First-principles data

r2SCAN with HSE06 band edges run on BaSc₂Si₃O₁₀ [P2₁/m], V_O, defect at 4f (0.46, 0.14, 0.17), synthesis conditions under which it forms most readily (remark: further charges may be stable) finished: formation energy at the VBM for charge state +2 = -6.56 eV, formation energy at the VBM for charge state 0 = 0.85 eV
r2SCAN with HSE06 band edges run on tantalum palladium selenide Ta₂Pd₃Se₈ [Pbam], Pd_Ta, optimal growth conditions for forming the defect finished: formation energy at the VBM for charge state +3 = 1.99 eV, formation energy at the VBM for charge state +1 = 1.24 eV, formation energy at the VBM for charge state 0 = 1.77 eV, formation energy at the VBM for charge state -1 = 2.55 eV
r2SCAN+rVV10 with HSE06 band edges run on barium indium phosphide Ba₂In₅P₅ [Pnma], Si_P, Wyckoff position 4c at (0.3, 0.25, 0.12), growth conditions giving the defect its lowest formation energy finished: formation energy at the VBM for charge state 0 = 0.69 eV, formation energy at the VBM for charge state -1 = 0.71 eV
r2SCAN with HSE06 band edges run on Ca4SiN4 [P21/c], Li on Ca's site, site 4e at 0.35 0.65 0.23, in the growth that favours it most finished: formation energy at the VBM for charge state +1 = 2.19 eV, formation energy at the VBM for charge state 0 = 1.88 eV, formation energy at the VBM for charge state -1 = 2.59 eV